Computed values

| compound | case | method | remark | thermochemical reaction threshold ΔE(0 K) [eV] |
|---|---|---|---|---|
| the gas-phase ion-pair formation e⁻ + SiCl2(py) → SiCl2⁻ + pyridine⁺ + e⁻ | py: pyridine | PBE0-D3(BJ)//ωB97X-D3(BJ) | not checked against measurements | 8.74 |
| the gas-phase dissociative ionization e⁻ + CHF2CF2CH2F → CH2FCF2⁺ + CHF2 + 2 e⁻ | parent molecule: 1,1,2,2,3-pentafluoropropane | B2GP-PLYP-D3(BJ)//ωB97X-D3(BJ) | this method's mean absolute error is over its lab check's limit | 12.16 |
| gas-phase electron-impact dissociative ionization e + Zn(O2CH)2 → Zn(O2CH)⁺ + O2CH + 2e | - | B2GP-PLYP-D3(BJ)//ωB97X-D3(BJ) | not checked against measurements | 12.90 |
| the gas-phase dissociative electron attachment e⁻ + SiI(NMe2)3 → Si(NMe2)3 + I⁻ | - | PBE0-D3(BJ)//ωB97X-D3(BJ) | not checked against measurements | 0.58 |
| gas-phase dissociative electron attachment e⁻ + BuPO3H2 → CH3CH2CH2CH2PO2OH⁻ + H | parent molecule: butylphosphonic acid | ωB97M-V//ωB97X-D3(BJ) | not checked against measurements | 0.84 |
| the gas-phase dissociative electron attachment e⁻ + CoCl(tmeda) → CoCl⁻ + tmeda | tmeda: tetramethylethylenediamine | PBE0-D3(BJ)//ωB97X-D3(BJ) | not checked against measurements | 0.68 |
| electron-induced dipolar dissociation of gaseous FeBr2(CO) into Br⁻ and FeBr(CO)⁺ | - | PBE0-D3(BJ)//ωB97X-D3(BJ) | not checked against measurements | 7.85 |
| gas-phase electron-impact dissociative ionization RuCl3Br + e⁻ → Br⁺ + RuCl3 + 2e⁻ | - | r²SCAN-D4//ωB97X-D3(BJ) | not checked against measurements; a ground state's spin is unsure | 13.97 |
| gas-phase ion-pair formation e⁻ + Ir(acac)(CO) → Ir(CO)⁺ + acac⁻ + e⁻ | acac: acetylacetonato | ωB97M-V//ωB97X-D3(BJ) | not checked against measurements | 9.21 |
| gas-phase H⁺ formation via e⁻ + WH → W + H⁺ + 2e⁻ | - | PBE0-D3(BJ)//ωB97X-D3(BJ) | not checked against measurements; a ground state's spin is unsure | 16.39 |
| the gas-phase dissociative ionization e⁻ + SiHCl2I → SiHCl2 + I⁺ + 2 e⁻ | - | B2GP-PLYP-D3(BJ)//ωB97X-D3(BJ) | not checked against measurements | 13.39 |
| gas-phase dissociative ionization e⁻ + Ti(iPr)Cl3 → TiCl3 + iPr⁺ + 2 e⁻ | - | PBE0-D3(BJ)//ωB97X-D3(BJ) | not checked against measurements | 9.30 |
| electron-induced dipolar dissociation of gaseous SiH2F2 into H⁻ and SiHF2⁺ | - | PBE0-D3(BJ)//ωB97X-D3(BJ) | not checked against measurements | 11.79 |
| the gas-phase ion-pair formation e⁻ + Ir(allyl)(CO)2 → Ir(CO)2⁻ + allyl⁺ + e⁻ | - | r²SCAN-D4//ωB97X-D3(BJ) | not checked against measurements | 9.46 |
| the gas-phase dissociative electron attachment e⁻ + SbHCl2 → SbHCl + Cl⁻ | - | CCSD(T)//ωB97X-D3(BJ) | not checked against measurements | -0.25 |
| gas-phase dissociative ionization e⁻ + iPrOH → CH3CH(CH2)OH⁺ (rearranged) + H + 2 e⁻ | parent molecule: isopropanol | ωB97M-V//ωB97X-D3(BJ) | - | 9.98 |
| Sc–H bond cleavage on electron attachment to gas-phase ScH giving H⁻ and neutral Sc | - | r²SCAN-D4//ωB97X-D3(BJ) | not checked against measurements; a ground state's spin is unsure | 1.89 |
| the gas-phase ion-pair formation e⁻ + PtO(OH)2 → PtO(OH)⁺ + OH⁻ + e⁻ | - | ωB97M-V//ωB97X-D3(BJ) | not checked against measurements; unsure, as CCSD(T) disagrees | 10.43 |
| gas-phase dissociative ionization e⁻ + IrCp(CO)(OH2) → IrCp(CO) + H2O⁺ + 2 e⁻ | - | PBE0-D3(BJ)//ωB97X-D3(BJ) | not checked against measurements; a ground state's spin is unsure | 13.21 |
| the gas-phase dissociative electron attachment e⁻ + TaPhF4 → TaPhF3 + F⁻ | - | PBE0-D3(BJ)//ωB97X-D3(BJ) | not checked against measurements | 2.78 |
| the gas-phase dissociative electron attachment e⁻ + AsHI → AsI + H⁻ | - | PBE0-D3(BJ)//ωB97X-D3(BJ) | not checked against measurements | 2.10 |
| gas-phase dissociative electron attachment e⁻ + Zn(NEt2)2 → Zn(NEt2)⁻ + NEt2 | - | ωB97M-V//ωB97X-D3(BJ) | not checked against measurements | 1.81 |
| dissociative ionization of gas-phase MoOCl3 by electron impact to give MoCl3⁺ + O + 2e⁻ | - | ωB97M-V//ωB97X-D3(BJ) | not checked against measurements | 14.91 |
| dissociative ionization of gas-phase CoH2 by electron impact to give CoH⁺ + H + 2e⁻ | - | ωB97M-V//ωB97X-D3(BJ) | not checked against measurements | 10.42 |
| gas-phase electron-impact dissociative ionization GaH(NH3) + e⁻ → H⁺ + Ga(NH3) + 2e⁻ | - | B2GP-PLYP-D3(BJ)//ωB97X-D3(BJ) | not checked against measurements | 16.33 |
| the gas-phase dissociative electron attachment e⁻ + AlH2(nPr) → AlH2⁻ + nPr | - | PBE0-D3(BJ)//ωB97X-D3(BJ) | not checked against measurements | 2.11 |
| gas-phase dissociative ionization e⁻ + RuMeCl → RuCl + CH3⁺ + 2 e⁻ | - | ωB97M-V//ωB97X-D3(BJ) | not checked against measurements; unsure, as CCSD(T) disagrees; a ground state's spin is unsure | 11.79 |
| gas-phase ion-pair formation e⁻ + Fe(dmbd)(CO)2 → Fe(CO)2⁻ + dmbd⁺ + e⁻ | dmbd: 2,3-dimethylbutadiene | B2GP-PLYP-D3(BJ)//ωB97X-D3(BJ) | not checked against measurements; a ground state's spin is unsure; spin-contaminated | 9.83 |
| gas-phase ion-pair formation e⁻ + InCl2(NHtBu) → InCl(NHtBu)⁺ + Cl⁻ + e⁻ | - | PBE0-D3(BJ)//ωB97X-D3(BJ) | not checked against measurements | 7.20 |
| gas-phase dissociative ionization e⁻ + Nb(O)Me2 → Nb(O)Me⁺ + CH3 + 2 e⁻ | - | r²SCAN-D4//ωB97X-D3(BJ) | not checked against measurements | 10.22 |
| gas-phase electron-impact dissociative ionization e + HfF3(NH2) → HfF3⁺ + NH2 + 2e | - | ωB97M-V//ωB97X-D3(BJ) | not checked against measurements | 12.67 |
| electron-induced dipolar dissociation of gaseous NbF4 into F⁻ and NbF3⁺ | - | CCSD(T)//ωB97X-D3(BJ) | not checked against measurements | 10.68 |